| Crystal | Case | Functional | First reactant's reacting Ir–N bond length [Å] | Ir–N Mayer bond order in the first reactant (reacting bond) | net charge on the Ir atom in reactant 1 by Hirshfeld partitioning [e] | Length of the reacting Si–N bond in the second reactant [Å] | BO_Mayer(Si–N) of the reacting bond in reactant 2 | Si Hirshfeld charge (reactant 2) [e] |
|---|---|---|---|---|---|---|---|---|
| gas-phase ligand exchange Ir(Me-amd)(CO)2 + SiH3N(CH3)2 → Ir(N(CH3)2)(CO)2 + SiH3N(C(CH3)(NCH3))(CH3) | Me-amd: N,N'-dimethylacetamidinate | ωB97X-D3(BJ) | 2.08 | 1.02 | 0.06 | 1.72 | 1.11 | 0.34 |